{"compound": "tin cadmium mercury sulfide (Sn2CdHgS4)", "space_group": "P2/m", "method": "vdW-DF-C09", "remark": "doubtful: it includes the strain energy of another functional's geometry", "enthalpy of mixing ΔH_mix from the P-3m1 end members SnHgS2 and SnCdS2 [meV atom⁻¹]": 161.2}